Computed values

SnS2 on WSSe; r²SCAN+rVV10; binding energy E<sub>b</sub> 15.0 meV/Å^2; vdW gap width 3.55 Å; interface dipole 0.0505 eV
WTeSe/WSeS van der Waals heterostructure; r²SCAN+rVV10; binding energy E<sub>b</sub> 17.6 meV/Å^2; vdW gap width 3.45 Å; interface dipole -0.0302 eV
WTeSe on ZrS2; r²SCAN+rVV10; binding energy E<sub>b</sub> 15.9 meV/Å^2; vdW gap width 3.36 Å; interface dipole -0.146 eV
MoSSe/ZrS<sub>2</sub> van der Waals heterostructure; r²SCAN+rVV10; binding energy E<sub>b</sub> 15.7 meV/Å^2; vdW gap width 3.42 Å; interface dipole -0.0812 eV
HfSe<sub>2</sub>/HfS<sub>2</sub> van der Waals heterostructure; r²SCAN+rVV10; binding energy E<sub>b</sub> 13.8 meV/Å^2; vdW gap width 3.37 Å; interface dipole -0.00366 eV
WSeS/HfSe<sub>2</sub> van der Waals heterostructure; r²SCAN+rVV10; binding energy E<sub>b</sub> 15.6 meV/Å^2; vdW gap width 3.42 Å; interface dipole -0.0168 eV
WSTe/HfS<sub>2</sub> van der Waals heterostructure; r²SCAN+rVV10 (remark: unreliable, as it has next to no gap); binding energy E<sub>b</sub> 16.8 meV/Å^2; vdW gap width 3.62 Å; interface dipole -0.634 eV
ZrSSe/WSi<sub>2</sub>N<sub>4</sub> van der Waals heterostructure; r²SCAN+rVV10; binding energy E<sub>b</sub> 16.7 meV/Å^2; vdW gap width 3.38 Å; interface dipole 0.140 eV